Simulation summary

## beta-In2Se3 (R-3m), +3% biaxial strain in the (0001) plane, other dimensions held
PBE+D3(BJ) results
mean NN distance: 2.754 Å
shortest Se–neighbor distance in the first coordination shell: 2.694 Å
longest Se–neighbour distance in the first coordination sphere: 2.993 Å

## Zr4CN3 (Pmmm), pressure: 3 GPa
PBEsol results
a: 3.230 Å
cell parameter along the b axis: 4.559 Å
cell length c: 12.92 Å
D_calc: 7.311 g/cc
mean NN distance: 2.273 Å
average distance from the Zr site to its 6 nearest neighbors: 2.283 Å

## SbTiNbO6 (P-1), under biaxial strain of +0.5% in the (001) plane
PET-MAD-S 1.6 (machine-learned potential) results
energy relative to the unstrained structure: 0.368 meV/atom
average in-plane stress (tensile positive): 0.972 GPa

## MnFeCo2Ni4 (Pmm2), ε_[001] = -0.5%, uniaxial
PBEsol results
net magnetic moment μ: 1.29 μ_B/atom

## ScB2AlN4 (P-42m)
PBE results
min. optical phonon freq. at Γ (imag. as negative): 250.4 cm⁻¹
⟨ε∞⟩: 6.343
directionally averaged long-wavelength refractive index: 2.518
optical anisotropy Δn (ne − no): 0.150

## MnPtNi2 (Pmmm), +1% uniaxial strain along [001]
PBE results
a: 2.696 Å
cell parameter along the b axis: 3.611 Å
cell length c: 5.304 Å
D_calc: 11.82 g/cc
mean NN distance: 2.607 Å
shortest Mn–neighbor distance in the first coordination shell: 2.601 Å

## Na6AsPO8 (P23), pressure: 5 GPa
PBE results
remark: doubtful: the cell isn't fully relaxed
me*: 0.47 m_e

## TaNbCN (P4/mmm), ε_[001] = +4.5%, uniaxial
r²SCAN results
mean transverse normal strain: -0.712 %